First-principles data

crystal  system  method  remark  min E_seg vs. substitutional solute in bulk Mo (E_seg < 0: segregation favored) [eV]
Cl at the bcc Mo Σ11 (113)[11̄0] symmetric tilt boundary  1 solute atom per 0.99 nm²  DFT (PBEsol)  the same calculation in r2SCAN missed its lab check  -2.28